{"compound": "tetragonal Na₂TlPO₄", "space_group": "I4̄2m", "method": "HSE06 hybrid DFT", "electron effective mass [m_e]": 0.66}
{"compound": "tetragonal AgAlSiTe₄", "space_group": "I4̄", "system": "+1.6% uniaxial strain along [001]", "method": "r2SCAN meta-GGA", "electron effective mass [m_e]": 0.50}